crystal & space group & functional & crystallographic density D$_x$ [g/cm³] & average nearest-neighbor distance [Å] & a-axis length [Å] & lattice constant c [Å] & average distance d$_{avg}$ from Si to the 4 nearest atoms [Å] \\
\hline
InSiTe3 & R-3 & r²SCAN+D3(BJ) & 5.582 & 2.568 & 7.073 & 21.66 & 2.459 \\